| Crystal | Symmetry | System | Method | Remark | Result |
|---|---|---|---|---|---|
| diamond-cubic germanium | - | Cu_Ge center, at the measured lattice, charge -3, atom: Cu with 4 Ge at 2.28 Å, part of the defect | HSE06 ΔSCF on r²SCAN geometries | such values missed their lab check, which had only other elements; one k-point can split like atoms by about 0.3 eV | Cu 2p core-level binding energy shift relative to interstitial Cu in charge state +1 -1.69 eV |
| monoclinic hafnium dioxide | P2₁/c, No. 14 | Cuᵢ center, charge -1, atom: Cu with 4 O at 1.95 to 2.38 Å and 5 Hf at 2.54 to 2.81 Å, part of the defect | HSE06 ΔSCF on r²SCAN geometries | such values missed their lab check, which had only other elements | Cu 2p binding energy minus that of copper substituting for hafnium in charge state -3 2.39 eV |
| cuprite (dicopper oxide) | - | V_O–V_O pair, charge 0, atom: Cu with 1 O at 1.96 Å and 3 Cu at 2.45 to 2.46 Å, 1.5 Å from the defect | r²SCAN ΔSCF | such values missed their lab check, which had only other elements | Cu 2p binding energy shift with respect to the pristine bulk -0.08 eV; initial-state component of the copper 2p XPS chemical shift, referenced to the defect-free host -0.11 eV; final-state contribution to the Cu 2p core-level shift relative to the perfect crystal 0.03 eV |
| ZB gallium(III) arsenide | - | Cuᵢ center, charge +1, atom: Cu with 4 As at 2.50 to 2.51 Å and 6 Ga at 2.87 to 2.89 Å, part of the defect | HSE06 ΔSCF on r²SCAN geometries | such values missed their lab check, which had only other elements; one k-point can split like atoms by about 0.3 eV | Cu 2p binding energy minus that of copper substituting for gallium in charge state -2 1.82 eV |